DFT results

Ir7Sc (Fm-3m, #225) by DFT (r2SCAN) -> unscreened plasma energy of free electrons 7.38 eV, lowest plasmon 13.62 eV, plasmonic quality −ε1/ε2 at 633 nm 0.53, sunlight absorbed by an opaque piece 24 %, daylight through a 10 nm film 13 %, mean interband ε2 from 800 to 2500 nm 74
La2Ga2Se (R-3m) by r²SCAN+rVV10 -> unscreened plasma energy of free electrons 2.70 eV, least unscreened plasma energy over polarisations 2.47 eV, lowest plasmon 12.72 eV, sunlight absorbed by an opaque piece 55 %, daylight through a 10 nm film 31 %, width of hyperbolic range 0.00 eV
YbCu4In (F-43m) by DFT (r2SCAN) -> unscreened plasma energy of free electrons 4.06 eV, lowest plasmon 9.94 eV, sunlight absorbed by an opaque piece 40 %, daylight through a 10 nm film 14 %, mean interband ε2 from 800 to 2500 nm 31
Ga2PdMg2 (C2/m, #12) by DFT (r2SCAN) -> unscreened plasma energy of free electrons 6.08 eV, least unscreened plasma energy over polarisations 4.95 eV, lowest plasmon 13.59 eV, plasmonic quality −ε1/ε2 at 633 nm 0.77, sunlight absorbed by an opaque piece 27 %, daylight through a 10 nm film 28 %
CrFe5 (Cmmm) by DFT (r2SCAN) -> unscreened plasma energy of free electrons 4.01 eV, least unscreened plasma energy over polarisations 3.47 eV, lowest plasmon 15.86 eV, sunlight absorbed by an opaque piece 38 %, daylight through a 10 nm film 15 %, width of hyperbolic range 0.00 eV
Au2MgBa (R-3m, #166) by DFT (r2SCAN) -> unscreened plasma energy of free electrons 4.87 eV, least unscreened plasma energy over polarisations 3.46 eV, lowest plasmon 7.32 eV, plasmonic quality −ε1/ε2 at 633 nm 0.44, sunlight absorbed by an opaque piece 39 %, daylight through a 10 nm film 42 %
Ir3Th7 (P6_3mc, #186) by DFT (r2SCAN) -> unscreened plasma energy of free electrons 2.00 eV, least unscreened plasma energy over polarisations 1.91 eV, lowest plasmon 13.38 eV, plasmonic quality −ε1/ε2 at 633 nm 0.65, sunlight absorbed by an opaque piece 30 %, daylight through a 10 nm film 22 %
SnAgSr2 (Fm-3m, #225) by DFT (r2SCAN) -> unscreened plasma energy of free electrons 3.59 eV, lowest plasmon 7.50 eV, plasmonic quality −ε1/ε2 at 633 nm 0.11, sunlight absorbed by an opaque piece 50 %, daylight through a 10 nm film 33 %, mean interband ε2 from 800 to 2500 nm 15